amorphous Al$_{2}$O$_{3}$ with 7.2 OH/nm², reaction Mo(cht)(CO)3 → Mo(cht)(CO)2* + CO (Mo(cht)(CO)3 = tricarbonyl(cycloheptatriene)molybdenum) at a full inhibitor layer of ethanol (bound by EtOH + OH* → C2H5O* + H2O; 5.4 per nm²), at a gas pressure of 10 Pa, in a 1.11 nm² simulation cell by transition-state theory on r2SCAN+rVV10 (remark: not checked against measurements; from a constrained structure, not a true saddle; one patch of a glass that a learned potential made; the slab has a lower form; with estimated vibrations) => lg(A/s⁻¹) for the forward reaction of the adsorbed reactant, T = 250 °C 11.8, log10 of the first-order rate constant for reaction of the adsorbed species, in s⁻¹, at 250 °C -38.7
bare Cu(111) slab, reaction [C5HF6O2]* + Hf(NMe2)4 → NMe2* + [C5HF6O2]Hf(NMe2)3* (Hf(NMe2)4 = tetrakis(dimethylamido)hafnium) at a full inhibitor layer of hexafluoroacetylacetone (enol) (bound by Hhfac → C5HO2F6* + ½ H2; 2.7 per nm²), at a gas pressure of 10 Pa, in a 1.48 nm² simulation cell by transition-state theory on r2SCAN+rVV10 (remark: not checked against measurements; from a constrained structure, not a true saddle; with estimated vibrations) => lg(A/s⁻¹) for the forward reaction of the adsorbed reactant, T = 250 °C 9.9, log10 of the first-order rate constant for reaction of the adsorbed species, in s⁻¹, at 250 °C -6.7